Simulation summary

Ni6Pd6Fe2CoMn in I4mm, No. 107
functional: LAK
remark: doubtful: it includes the strain energy of another functional's geometry
energy of mixing from MnFePd3Ni3 and CoFePd3Ni3 in the P4mm structure: -15.82 meV/atom